Simulation summary

Q: What does PBEsol give for I6 In1 Na2 Y1 (R3, No. 146)?
A: The electron effective mass is 0.88 m0.

Task: estimate the HSE06 result for ZnAl4Sb4S (R3m) (remark: without LO-TO splitting).
Answer: ω_max(Γ) 441 cm^-1

Task: estimate the MACE-MPA-0 (machine-learned potential) result for Bi1 Li2 O4 Tl1 (I-42m, No. 121).
Answer: lowest q = 0 optical phonon frequency ν_opt (minus sign if imaginary) 72.40 cm^-1

Task: estimate the r²SCAN+SOC result for Mo3 Nb5 (P4/mmm, No. 123) (at a pressure of 3 GPa).
Answer: density of states within about 0.2 eV of the Fermi energy 0.737 states/eV per atom

Q: What does r²SCAN give for Be2CdSSe2 (Cmc21)?
A: The formation energy per atom is -0.9 eV per atom.

Task: estimate the PBEsol result for KBiSSe (R3m).
Answer: calculated bandgap 1.3 eV

Q: What does PBEsol give for Al2 Ga1 In1 N4 (I-42m, No. 121) ((001) in-plane biaxial strain of -2.4%)?
A: The cell volume per atom is 12 Å^3/atom.

Task: estimate the PBEsol result for Rb2TaNbO6 (R3m).
Answer: elastic constant C33 244.4 GPa, elastic constant C44 31.52 GPa, Hill-averaged Poisson ratio 0.363, longitudinal sound velocity v_l (polycrystalline) 5.059 km s⁻¹, transverse sound velocity v_t of the polycrystalline aggregate 2.343 km s⁻¹ and Debye temperature (elastic) 332.0 K

Measurements on CoSi (P213) find a formation enthalpy of -100 kJ/mol (298 K).
Q: What does AM05 give for B20 CoSi (P213) (remark: doubtful: it includes the strain energy of another functional's geometry)?
A: The formation energy per atom is -0.8 eV per atom.

Q: What does HISS give for Pd1 Ru1 Ti4 (P4/mmm, No. 123)?
A: The bulk elastic modulus is 177 GPa.

Q: What does r²SCAN give for Co1 Fe1 Ga1 V1 (F-43m, No. 216) (remark: doubtful)?
A: The formation energy per atom is -0.2 eV per atom.

Q: What does DD-r²SCANH give for Ge1 O8 Si3 (C2/m, No. 12)?
A: The calculated E_g^dir is 7.672 eV.

Q: What does HSEsol give for Pd3In (Pm-3m) (-1.6% uniaxial strain along [110])?
A: The calculated bandgap is 0.0 eV.

Task: estimate the PBEsol result for As3 Ga5 Se3 (Pmm2, No. 25).
Answer: transverse sound velocity v_t of the polycrystalline aggregate 2.297 km s⁻¹ and Debye temperature (elastic) 264.5 K

Q: What does SevenNet-l3i5 (machine-learned potential) give for BaRu2BP (I4mm)?
A: The elastic constant C44 is 20.41 GPa, the Hill-averaged Poisson ratio is 0.327, the longitudinal sound velocity v_l (polycrystalline) is 4.546 km s⁻¹, the transverse sound velocity v_t of the polycrystalline aggregate is 2.307 km s⁻¹ and the Debye temperature (elastic) is 287.8 K.

Task: estimate the r²SCAN result for Ga1 Ge1 W4 (P4/mmm, No. 123).
Answer: ρ_0λ along c 7.787 10⁻¹⁶ Ω m²

Task: estimate the PET-OMat-S (machine-learned potential) result for Ge1 Mg1 O3 (R32, No. 155).
Answer: lowest q = 0 optical phonon frequency ν_opt (minus sign if imaginary) 197.0 cm^-1, lattice thermal conductivity (κ_xx + κ_yy + κ_zz)/3 at 300 K 11.79 W/(m K), κ_ph(300 K) perpendicular to the c axis 10.75 W/(m K), phonon thermal conductivity along the c-axis at 300 K 13.87 W/(m K) and lattice thermal conductivity (κ_xx + κ_yy + κ_zz)/3 at 300 K with one isotope per element 12.01 W/(m K)

Task: estimate the optB88-vdW result for MgPb2I6 (C2/m) (+3% uniaxial strain along [010], other dimensions held).
Answer: energy relative to the unstrained structure 3.534 meV atom⁻¹ and uniaxial stress (tension positive) 0.878 GPa

Task: estimate the PET-MAD-S 1.6+D3(BJ) (machine-learned potential) result for Rb2TiCl2Br4 (C2/m) (remark: without LO-TO splitting).
Answer: ω_max(Γ) 344 cm^-1

Q: What does PET-OMat-S (machine-learned potential) give for Ag3CuAl2 (P3m1)?
A: The elastic constant C44 is 21.45 GPa, the Hill-averaged Poisson ratio is 0.364, the longitudinal sound velocity v_l (polycrystalline) is 4.160 km s⁻¹, the transverse sound velocity v_t of the polycrystalline aggregate is 1.921 km s⁻¹ and the Debye temperature (elastic) is 253.7 K.

Task: estimate the r²SCAN+D3(BJ)-ATM result for Hf2 La2 O7 (C2/m, No. 12).
Answer: formation energy per atom -3.7 eV per atom

Q: What does AK13 give for As3 In4 P1 (I-42m, No. 121)?
A: The electron effective mass is 0.07 m0.

Q: What does r²SCAN give for NbRh2Zn (P4/mmm)?
A: The density is 10.40 g/cm³, the average nearest-neighbor distance is 2.641 Å, the unit-cell edge length a is 2.942 Å, the c-axis length is 6.714 Å and the mean distance between the niobium site and the 12 closest atoms is 2.808 Å.

Task: estimate the WC result for Ge5 Pb3 (Amm2, No. 38).
Answer: density of states within about 0.2 eV of the Fermi energy 0.200 states/eV per atom